Computed values

compound, symmetry, system, functional, remark, surface energy [J/m2]
CoRu3Sb9Te3, R3, "(3-2-12) surface, no spin", r2SCAN, may be polar, 0.94
Cu2MgO4, I41/amd, (001) surface, r2SCAN+U, may be polar, 1.01
(2 0 1) Ag₂AuGe₂P₆Si₃ surface, "Cm, no. 8", -, r2SCAN, may be polar, 1.03
Sc3Ru4Sn, P4/mmm, (112) surface, r2SCAN, -, 1.92